Simulation summary

Q: What does r2SCAN ΔSCF give for an O atom (neighbours Zn at 1.94 Å (which has 4 O), Zn at 1.95 Å (4 O), Zn at 2.01 Å (4 O), Zn at 2.02 Å (3 O); 2.6 Å from the defect) at an O vacancy (charge 0; the missing O was bonded to 1 In and 3 Zn; nearest metals Zn at 1.5 Å, Zn at 1.7 Å, In at 1.9 Å, Zn at 2.5 Å and Zn at 3.6 Å) in a-In–Ga–Zn–O with cation ratio In:Ga:Zn = 1:1:4 (remark: not checked against measurements; a learned potential made the glass)?
A: The ΔE_B(O 1s) with respect to the pristine-film O average is -0.11 eV.